Computed values

crystal; space group; system; theory; remark; result
tin zinc oxide (Sn₃ZnO₄); Amm2, #38; -3% biaxial strain in the (001) plane; MACE-MPA-0+D3(BJ) (machine-learned potential); -; "total energy per atom referenced to zero strain 13.27 meV/atom; ⟨σ_∥⟩ (tension positive) -3.987 GPa"
palladium oxide (PdO₂); P6₃mc, #186; +0.5% biaxial strain in the (0001) plane; PET-OMat-S+D3(BJ) (machine-learned potential); -; "total energy per atom referenced to zero strain 0.608 meV/atom; ⟨σ_∥⟩ (tension positive) 1.685 GPa"
SnGe₂N₄; Imma, #74; +1.5% biaxial strain in the (010) plane; DFT-PBEsol; -; "total energy per atom referenced to zero strain 7.279 meV/atom; ⟨σ_∥⟩ (tension positive) 6.889 GPa"
Cd₄HgSeTe₄; I-4, #82; +2.4% uniaxial strain along [110]; Stillinger-Weber (force field); -; "total energy per atom referenced to zero strain 2.901 meV/atom; uniaxial tensile stress (negative in compression) 1.198 GPa"
zinc-blende GaN; F-43m, #216; +1.5% uniaxial strain along [111]; GFN1-xTB (tight binding); -; "total energy per atom referenced to zero strain 1.514 meV/atom; uniaxial tensile stress (negative in compression) 2.478 GPa"
In₂PAs; P3m1, #156; +2.4% biaxial strain in the (0001) plane; OFR2; -; "total energy per atom referenced to zero strain 10.70 meV/atom; ⟨σ_∥⟩ (tension positive) 2.909 GPa"
AuIn2; Fm-3m; +1% biaxial strain in the (110) plane; MACE-MPA-0 (machine-learned potential); -; "total energy per atom referenced to zero strain 1.052 meV/atom; ⟨σ_∥⟩ (tension positive) 0.668 GPa"
scandium gallium aluminum nitride (ScGa₂AlN₄); Cmmm, #65; +3% biaxial strain in the (010) plane; DFT (r2SCAN); -; "total energy per atom referenced to zero strain 17.89 meV/atom; ⟨σ_∥⟩ (tension positive) 9.386 GPa"
Rb₂SeCl₄IBr; I4mm, #107; +2.4% biaxial strain in the (110) plane; DFT-PBEsol; -; "total energy per atom referenced to zero strain 2.090 meV/atom; ⟨σ_∥⟩ (tension positive) 0.419 GPa"
Ga₂AlNP₂; I-4m2, #119; -3% uniaxial strain along [001]; PBEsol+D3(BJ); -; "total energy per atom referenced to zero strain 4.682 meV/atom; uniaxial tensile stress (negative in compression) -2.809 GPa"
plattnerite (PbO₂); -; +0.75% uniaxial strain along [100]; MACE-MPA-0 (machine-learned potential); -; "total energy per atom referenced to zero strain 0.147 meV/atom; uniaxial tensile stress (negative in compression) 0.418 GPa"
TaMo₅ intermetallic; P2/m, #10; -1% uniaxial strain along [100]; EAM (force field); -; "total energy per atom referenced to zero strain 1.466 meV/atom; uniaxial tensile stress (negative in compression) -2.951 GPa"
indium tin oxide (In₄SnO₈); C2/m, #12; -1.6% uniaxial strain along [001]; r2SCAN+rVV10; -; "total energy per atom referenced to zero strain 1.182 meV/atom; uniaxial tensile stress (negative in compression) -1.638 GPa"
strontium thorium chloride (SrThCl₆); R-3, #148; +1.5% shear strain between [11-20] and [0001]; MS0; -; "total energy per atom referenced to zero strain 0.256 meV/atom; shear stress τ 0.163 GPa"
B2 NiMn; -; +3% uniaxial strain along [001]; PET-OMat-S (machine-learned potential); -; "total energy per atom referenced to zero strain 1.320 meV/atom; uniaxial tensile stress (negative in compression) 1.023 GPa"
ZnSnBi₂ intermetallic; I-42d, #122; +1.5% uniaxial strain along [001]; PET-OMat-S (machine-learned potential); -; "total energy per atom referenced to zero strain 0.753 meV/atom; uniaxial tensile stress (negative in compression) 0.456 GPa"
Cu₂AlBSe₄; I-4, #82; +3% uniaxial strain along [001], other dimensions held; PET-MAD-S 1.6 (machine-learned potential); -; "total energy per atom referenced to zero strain 5.582 meV/atom; uniaxial tensile stress (negative in compression) 3.063 GPa"
Ag; Fm-3m, #225; +1.6% uniaxial strain along [111]; CHGNet 0.3.0 (machine-learned potential); -; "total energy per atom referenced to zero strain 0.947 meV/atom; uniaxial tensile stress (negative in compression) 1.036 GPa"
CoPt₃ intermetallic; C2/m, #12; +2.4% biaxial strain in the (001) plane; PET-OMat-S (machine-learned potential); -; "total energy per atom referenced to zero strain 14.88 meV/atom; ⟨σ_∥⟩ (tension positive) 6.587 GPa"
2H-BaNiO₃; -; +0.75% biaxial strain in the (10-10) plane; MACE-MPA-0 (machine-learned potential); -; "total energy per atom referenced to zero strain 1.058 meV/atom; ⟨σ_∥⟩ (tension positive) 1.650 GPa"
ZnGeN2; I-42d; +1% biaxial strain in the (001) plane, other dimensions held; DFT-PBEsol; -; "total energy per atom referenced to zero strain 2.183 meV/atom; ⟨σ_∥⟩ (tension positive) 3.819 GPa"
MgPb2Se3; P-3m1; -2.4% biaxial strain in the (0001) plane; PET-OMat-S (machine-learned potential); -; "total energy per atom referenced to zero strain 7.269 meV/atom; ⟨σ_∥⟩ (tension positive) -1.837 GPa"
Se₂S; C2, #5; +1.2% biaxial strain in the (010) plane; r2SCAN+D3(BJ); -; "total energy per atom referenced to zero strain 1.353 meV/atom; ⟨σ_∥⟩ (tension positive) 0.716 GPa"
β-TeO₃; -; +0.8% uniaxial strain along [0001]; DFT (r2SCAN); -; "total energy per atom referenced to zero strain 0.510 meV/atom; uniaxial tensile stress (negative in compression) 1.792 GPa"
barium strontium niobium oxide (Ba₃SrNb₂O₉); P-3m1, #164; +2% uniaxial strain along [11-20]; DFT-PBEsol; -; "total energy per atom referenced to zero strain 2.800 meV/atom; uniaxial tensile stress (negative in compression) 2.879 GPa"
GaAl3N2P2; P3m1; +4.5% biaxial strain in the (0001) plane, other dimensions held; DFT-PBEsol; -; "total energy per atom referenced to zero strain 43.93 meV/atom; ⟨σ_∥⟩ (tension positive) 9.278 GPa"
MgHgO2; R-3m; +1.2% uniaxial strain along [0001]; rev-vdW-DF2; -; "total energy per atom referenced to zero strain 2.187 meV/atom; uniaxial tensile stress (negative in compression) 4.455 GPa"
Se₄O₉; R-3, #148; -2% biaxial strain in the (0001) plane; vdW-DF3-opt1; -; "total energy per atom referenced to zero strain 6.311 meV/atom; ⟨σ_∥⟩ (tension positive) -4.096 GPa"
zinc cadmium gallium oxide (ZnCdGa₄O₈); C2/m, #12; +3.6% shear strain between [001] and [010]; MACE-MPA-0 (machine-learned potential); -; "total energy per atom referenced to zero strain 2.145 meV/atom; shear stress τ 1.685 GPa"
Si₇C; P-4m2, #115; -0.5% biaxial strain in the (001) plane; CHGNet 0.3.0 (machine-learned potential); doubtful: it relaxed to a cell whose proportions differ from the given one's by over 8%; "total energy per atom referenced to zero strain 0.049 meV/atom; ⟨σ_∥⟩ (tension positive) -0.286 GPa"
indium aluminum arsenide (In₃Al₂As₅); R3m, #160; +4.5% uniaxial strain along [0001]; MACE-MPA-0 (machine-learned potential); -; "total energy per atom referenced to zero strain 14.70 meV/atom; uniaxial tensile stress (negative in compression) 3.859 GPa"
barium calcium zinc germanide (BaCa₃Zn₄Ge₄); C2/m, #12; -2.4% uniaxial strain along [001]; PET-OMAD-S (machine-learned potential); -; "total energy per atom referenced to zero strain 4.884 meV/atom; uniaxial tensile stress (negative in compression) -2.827 GPa"